formula & system & functional & remark & bond dissociation energy (BDE) at 0 K [eV] \\
\hline
the gas-phase dissociation TeMe(NEt2) → TeMe + NEt2 & - & CCSD(T)//ωB97X-D3(BJ) & not checked against measurements & 1.72 \\
gas-phase dissociation RhCp(NCMe) → Rh(NCMe) + Cp & NCMe: acetonitrile & ωB97M-V//ωB97X-D3(BJ) & not checked against measurements & 3.35 \\
gas-phase dissociation TeMe(NHtBu) → TeMe + NHtBu & - & B2GP-PLYP-D3(BJ)//ωB97X-D3(BJ) & not checked against measurements & 2.03 \\
gas-phase dissociation S(NEtMe)2 → S(NEtMe) + NEtMe & - & B2GP-PLYP-D3(BJ)//ωB97X-D3(BJ) & not checked against measurements & 1.95 \\
gas-phase dissociation Te(NHMe)(NEtMe) → Te(NEtMe) + NHMe & - & B2GP-PLYP-D3(BJ)//ωB97X-D3(BJ) & not checked against measurements & 1.95 \\
gas-phase dissociation CoCp(CO)(OH2) → CoCp(CO) + H2O & - & r2SCAN-D4//ωB97X-D3(BJ) & not checked against measurements; a ground state's spin is unsure & 0.30 \\
gas-phase dissociation Zr(OMe)4(PH3) → Zr(OMe)4 + PH3 & - & PBE0-D3(BJ)//ωB97X-D3(BJ) & not checked against measurements & 0.11 \\
the gas-phase dissociation CoCp(CO)(thf) → CoCp(thf) + CO & thf: tetrahydrofuran & r2SCAN-D4//ωB97X-D3(BJ) & not checked against measurements; a ground state's spin is unsure & 1.85 \\
gas-phase dissociation Si(iBu)Cl3 → SiCl3 + iBu & - & CCSD(T)//ωB97X-D3(BJ) & not checked against measurements & 3.94 \\
vapor-phase Cr(CO)5(N2) splitting into neutral Cr(CO)4(N2) and CO fragments & - & PBE0-D3(BJ)//ωB97X-D3(BJ) & not checked against measurements & 1.76 \\
gas-phase dissociation Pt(vtms)(CO)2 → Pt(vtms)(CO) + CO & vtms: vinyltrimethylsilane & B2GP-PLYP-D3(BJ)//ωB97X-D3(BJ) & not checked against measurements & 1.38 \\
gas-phase dissociation SiCl2(NMe2)2 → SiCl2(NMe2) + NMe2 & - & CCSD(T)//ωB97X-D3(BJ) & not checked against measurements & 4.27 \\
gas-phase dissociation P(NEtMe)2(OH) → P(NEtMe)(OH) + NEtMe & - & ωB97M-V//ωB97X-D3(BJ) & not checked against measurements & 3.07 \\
gas-phase dissociation BCpMe2 → BCpMe + CH3 & - & PBE0-D3(BJ)//ωB97X-D3(BJ) & not checked against measurements & 3.84 \\
gas-phase dissociation GeCl3(hfac) → GeCl2(hfac) + Cl & hfac: hexafluoroacetylacetonato & ωB97M-V//ωB97X-D3(BJ) & not checked against measurements & 2.97 \\
gas-phase dissociation SbH2(OSiMe3) → SbH2 + OSiMe3 & - & PBE0-D3(BJ)//ωB97X-D3(BJ) & not checked against measurements & 3.27 \\
vapor-phase GaCl2(NC4H8) splitting into neutral GaCl2 and NC4H8 fragments & ligand: pyrrolidino & CCSD(T)//ωB97X-D3(BJ) & not checked against measurements & 3.29 \\
gas-phase dissociation Te(OiPr)2 → Te(OiPr) + OiPr & - & ωB97M-V//ωB97X-D3(BJ) & not checked against measurements & 2.41 \\
gas-phase dissociation BH(iPr)2 → BH(iPr) + iPr & - & CCSD(T)//ωB97X-D3(BJ) & not checked against measurements & 4.17 \\
the gas-phase dissociation SeMe(OSiMe3) → Se(OSiMe3) + CH3 & - & CCSD(T)//ωB97X-D3(BJ) & not checked against measurements & 2.57 \\
the gas-phase dissociation SnH3(hmds) → SnH3 + hmds & hmds: bis(trimethylsilyl)amido & B2GP-PLYP-D3(BJ)//ωB97X-D3(BJ) & not checked against measurements & 3.57 \\
gas-phase dissociation NbF4(OtBu) → NbF4 + OtBu & - & B2GP-PLYP-D3(BJ)//ωB97X-D3(BJ) & not checked against measurements & 4.30 \\
gas-phase dissociation CuCp(OH2) → Cu(OH2) + Cp & - & CCSD(T)//ωB97X-D3(BJ) & not checked against measurements & 3.39 \\
cleavage of the ZrCl2(OAc)–Cl bond in gas-phase ZrCl3(OAc) & - & CCSD(T)//ωB97X-D3(BJ) & not checked against measurements & 4.74 \\